DFT results

Within ωB97M-V/C-PCM//B3LYP-D4, HF + Si(NH2)3(OSiH3) → SiF(NH2)3 + SiH3(OH) (in water) (undissociated solutes at 1 mol L⁻¹ in pure water, no explicit solvent molecules) (remark: checked against only a few measurements) is found to have a Gibbs free energy of reaction at 25 °C of -35.8 kJ/mol.